With MACE-MPA-0 (machine-learned potential), we obtain for orthorhombic hafnium zirconium niobium nitride HfZrNb$_{2}$N$_{4}$ (space group Pmm2) a Voigt–Reuss–Hill shear modulus of 161.7 GPa, a polycrystalline Young's modulus (Hill) of 413.0 GPa, a ν$_{VRH}$ of 0.278, a v$_{L}$ (polycrystal) of 7.490 km/s, a polycrystalline shear wave velocity of 4.156 km/s and a Debye temperature from elastic constants of 613.4 K.
With r2SCAN meta-GGA, we obtain for CrSO4F (space group C2/c) a magnetization M of 0.00 Bohr magnetons per atom.
Calculations on R8 Ge (space group R$\bar{3}$) with PET-OMAD-S (machine-learned potential) yield a bulk modulus B of 58 GPa. Experimentally, Ge (diamond, Fd-3m) has a bulk modulus of 75 GPa (single crystal, adiabatic).
Calculations on SiGe3O8 (space group Immm) (-1% biaxial strain in the (001) plane) with HSE06@PBE yield a theoretical E$_{g}$ of 4.03 eV.
Calculations on orthorhombic SnSi$_{2}$O$_{6}$ (space group C222) with PET-OMAD-S (machine-learned potential) yield an atomic volume of 16.2 Å3/atom.
Calculations on trigonal SnSi$_{4}$C$_{5}$ (space group P3m1) (+1.5% strain applied along the [11$\bar{2}$0] axis) with GGA-PBEsol yield a theoretical minimum direct band gap of 2.457 eV.
Calculations on tetragonal PbTiO$_{3}$ with HSEsol yield a theoretical E$_{g}$ of 2.84 eV.
Calculations on FeB-type TiSi ((001) plane strained biaxially by -2.25%) with GGA-PBE yield a theoretical E$_{g}$ of 0.00 eV. Experimentally, unstrained TiSi (Pnma) has a band gap of 0 eV (metallic, no gap).
Calculations on TaOTe (space group Cmmm) with GGA-PBE yield a formation energy from the elements of -1.12 eV per atom.
With SevenNet-0 (machine-learned potential), we obtain for antiperovskite MgCNi$_{3}$ an atomic volume of 11.1 Å3/atom.
With PET-OMat-S (machine-learned potential), we obtain for trigonal molybdenum tungsten oxide Mo$_{2}$WO$_{9}$ (space group P$\bar{3}$m1) an atomic volume of 14.0 Å3/atom.
Calculations on Ti2CO (space group R-3m) (-1% biaxial strain in the (11-20) plane) with GGA-PBE yield an electronic density of states near the Fermi level (within about 0.2 eV) of 0.423 states/eV per atom, a strain energy of 2.838 meV/atom and a ⟨σ$_{∥}$⟩ (tension positive) of -4.757 GPa.